Calculated properties

r2SCAN+rVV10 gives a CdCN2(01-12) (R-3m)/PdSe(110) (P4_2/mbc) stack an interface separation energy of 0.31 J/m2 and a minimum distance across the interface d_min of 2.73 Å.
r2SCAN+rVV10 predicts that a ZrO2(111) (Fm-3m)/GaN(110) (F-43m) stack has an interface separation energy of 1.96 J/m2, a minimum distance across the interface d_min of 1.87 Å and an interfacial dipole shift of -0.18 eV.
r2SCAN+rVV10 gives a NbTe2(10-1) (C2/m)/La2Hf2O7(110) (Fd-3m) stack a minimum distance across the interface d_min of 1.86 Å and an interfacial dipole shift of 1.26 eV.
r2SCAN+rVV10 predicts that a Ge(110) (Fd-3m)/CdSnP2(110) (I-42d) stack has an interface separation energy of 1.95 J/m2, a minimum distance across the interface d_min of 2.34 Å and an interfacial dipole shift of 0.08 eV.
r2SCAN predicts that iodine in titanium has a change in stacking fault energy per unit solute concentration of -31.774 mJ/m² per at.%, a stacking fault energy (SFE) of the pure host of 349.498 mJ/m² and a solute relaxation volume of 3.885 Å3.
r2SCAN+rVV10 predicts that a CuAlTe2(103) (I-42d)/CuInSe2(103) (I-42d) heterostructure, fit 2 (remark: not checked against measurements) has a valence band offset E_v(CuAlTe2) − E_v(CuInSe2) of 0.25 eV and a conduction band offset E_c(CuAlTe2) − E_c(CuInSe2) of 1.80 eV.
r2SCAN+rVV10 predicts that R-3m Sb(0001) on P-3m1 HfTe2(0001) has an interface separation energy of 0.28 J/m2, a minimum distance across the interface d_min of 3.51 Å and a contact potential difference Φ(Sb) − Φ(HfTe2) of -0.22 eV.
r2SCAN+rVV10 with HSE06 band edges predicts that the Pb(001)–MgTiO3(0001) interface has an electron injection barrier of 1.99 eV.
r2SCAN gives largely disordered Ir3Tl on amorphous HfSiO4 (remark: a learned potential made the glass; this method failed its lab check) an EWF of 4.746 eV.
r2SCAN with hybrid band edges predicts that the monolayer WSe2/amorphous TaO2.14N0.24 interface (remark: a learned potential made the glass; this method failed its lab check) has a conduction band offset E_c(TaO2.14N0.24) − E_c(WSe2) of 0.10 eV and a valence band offset E_v(WSe2) − E_v(TaO2.14N0.24) of 2.92 eV.
r2SCAN+rVV10 predicts that a RuAl2(001) (Fddd)/ZrO2(111) (Fm-3m) stack has an interface separation energy of 1.19 J/m2, a minimum distance across the interface d_min of 1.80 Å and an interfacial dipole shift of 0.58 eV.
r2SCAN predicts that α-FeSi2 on Si(001), with segregated B has an interface energy of 1.35 J/m2.